| Crystal | Space group | Method | Result |
|---|---|---|---|
| Sr5Mg2Zn | Pbam | r2SCAN | elastic constant (C11) 26.8 GPa; elastic constant (C12) 8.5 GPa; elastic constant (C13) 12.4 GPa; elastic constant (C22) 37.6 GPa; elastic constant (C23) 9.7 GPa; elastic constant (C33) 34.3 GPa |
| Ag3MoCl7 | Cm | r²SCAN+U+rVV10 | electron density of states mass 1.3 m_e; effective density of conduction states at 300 K 3.7e+19 per cm³; distance to the next conduction band of its spin 2.63 eV; distance to the conduction bottom of the other spin 2.02 eV; hole mass 4.8 m_e; hole density of states mass 4.2 m_e |
| VMnIrAl | F-43m | r2SCAN | states at Fermi level with spin-orbit coupling 0.11 per eV per atom; cohesive energy with spin-orbit coupling 5.04 eV/atom |
| Ag5In | P-62m | r2SCAN | shear modulus 26.7 GPa; Young's modulus 73.4 GPa; Poisson ratio 0.37; density 10.1 g/cm³; hydrostatic bulk modulus 97.4 GPa; universal anisotropy index 0.48 |